DFT results

At the r2SCAN level, hydrogen interstitial in low-density a-InGaZnO₄ with a density of 5.53 g cm⁻³ (charge -1, as a hydroxyl whose O is bonded to Zn at 1.96 Å, Zn at 2.10 Å, Zn at 2.20 Å, with the next O 2.43 Å from H) (remark: a learned potential made the glass; this method's wavenumbers just missed their lab check) shows an O-H stretching frequency in the harmonic approximation of 3746 cm^-1, an O–H bond length of 0.966 angstrom and a Bader charge of H of 0.58 e.
According to r2SCAN, interstitial H in amorphous In-Ga-Zn oxide (In:Ga:Zn = 2:3:1) (charge -1, as a hydroxyl whose O is bonded to Ga at 1.87 Å, In at 2.16 Å, with the next O 2.04 Å from H) (remark: a learned potential made the glass; this method's wavenumbers just missed their lab check) has an O-H stretching frequency in the harmonic approximation of 3482 cm^-1, an O–H bond length of 0.979 angstrom and a Bader charge of H of 0.63 e.
At the r2SCAN level, interstitial hydrogen in amorphous indium gallium zinc oxide (In:Ga:Zn = 1:2:1) (charge +1, as a hydroxyl whose O is bonded to Ga at 2.07 Å, In at 2.23 Å, In at 2.25 Å, with the next O 2.04 Å from H) (remark: a learned potential made the glass; this method's wavenumbers just missed their lab check) shows an O-H stretching frequency in the harmonic approximation of 3509 cm^-1, an O–H bond length of 0.978 angstrom and a Bader charge of H of 0.61 e.
At the r2SCAN level, interstitial hydrogen in amorphous indium gallium zinc oxide (In:Ga:Zn = 1:1:2) (charge +1, as a hydroxyl whose O is bonded to Zn at 2.03 Å, Zn at 2.07 Å, In at 2.27 Å, with the next O 1.95 Å from H) (remark: a learned potential made the glass; this method's wavenumbers just missed their lab check) shows an O-H stretching frequency in the harmonic approximation of 3320 cm^-1, an O–H bond length of 0.988 angstrom and a Bader charge of H of 0.60 e.
According to r2SCAN, H_i in a-Ga-Zn-O (Ga:Zn = 1:5) (charge -1, as a hydroxyl whose O is bonded to Ga at 1.87 Å, Zn at 2.16 Å, with the next O 2.17 Å from H) (remark: a learned potential made the glass; this method's wavenumbers just missed their lab check) has an O-H stretching frequency in the harmonic approximation of 3637 cm^-1, an O–H bond length of 0.971 angstrom and a Bader charge of H of 0.58 e.
According to r2SCAN, interstitial hydrogen in amorphous indium tin zinc oxide (In:Sn:Zn = 3:1:2) (charge +1, as a hydroxyl whose O is bonded to Zn at 2.02 Å, Zn at 2.18 Å, In at 2.24 Å, with the next O 2.13 Å from H) (remark: a learned potential made the glass; this method's wavenumbers just missed their lab check) has an O-H stretching frequency in the harmonic approximation of 3656 cm^-1, an O–H bond length of 0.971 angstrom and a Bader charge of H of 0.59 e.
At the r2SCAN level, H_i in a-In-Zn-O (In:Zn = 2:1) (charge -1, as a hydroxyl whose O is bonded to Zn at 1.98 Å, Zn at 2.15 Å, In at 2.30 Å, with the next O 2.18 Å from H) (remark: a learned potential made the glass; this method's wavenumbers just missed their lab check) shows an O-H stretching frequency in the harmonic approximation of 3687 cm^-1, an O–H bond length of 0.968 angstrom and a Bader charge of H of 0.56 e.
At the r2SCAN level, H_i in a-In-Zn-O (In:Zn = 1:2) (charge +1, as a hydroxyl whose O is bonded to Zn at 1.97 Å, Zn at 2.02 Å, Zn at 2.19 Å, with the next O 2.63 Å from H) (remark: a learned potential made the glass; this method's wavenumbers just missed their lab check) shows an O-H stretching frequency in the harmonic approximation of 3695 cm^-1, an O–H bond length of 0.969 angstrom and a Bader charge of H of 0.57 e.
According to r2SCAN, interstitial hydrogen in amorphous indium gallium zinc oxide (In:Ga:Zn = 3:2:1) (charge +1, as a hydroxyl whose O is bonded to Zn at 1.98 Å, In at 2.11 Å, Zn at 2.26 Å, with the next O 1.55 Å from H) (remark: a learned potential made the glass; this method's wavenumbers just missed their lab check) has an O-H stretching frequency in the harmonic approximation of 2690 cm^-1, an O–H bond length of 1.019 angstrom and a Bader charge of H of 0.64 e.
At the r2SCAN level, interstitial H in amorphous In-Ga-Zn oxide (In:Ga:Zn = 2:1:2) (charge -1, as a hydroxyl whose O is bonded to In at 2.12 Å, In at 2.20 Å, Zn at 2.27 Å, with the next O 1.73 Å from H) (remark: a learned potential made the glass; this method's wavenumbers just missed their lab check) shows an O-H stretching frequency in the harmonic approximation of 3254 cm^-1, an O–H bond length of 0.987 angstrom and a Bader charge of H of 0.62 e.
According to r2SCAN, H_i in a-In-Zn-O (In:Zn = 1:1) (charge +1, as a hydroxyl whose O is bonded to In at 2.13 Å, In at 2.24 Å, with the next O 2.12 Å from H) (remark: a learned potential made the glass; this method's wavenumbers just missed their lab check) has an O-H stretching frequency in the harmonic approximation of 3580 cm^-1, an O–H bond length of 0.975 angstrom and a Bader charge of H of 0.60 e.
According to r2SCAN, interstitial hydrogen in amorphous indium gallium zinc oxide (In:Ga:Zn = 1:3:2) (charge -1, as a hydroxyl whose O is bonded to Zn at 2.00 Å, In at 2.26 Å, with the next O 2.18 Å from H) (remark: a learned potential made the glass; this method's wavenumbers just missed their lab check) has an O-H stretching frequency in the harmonic approximation of 3722 cm^-1, an O–H bond length of 0.965 angstrom and a Bader charge of H of 0.55 e.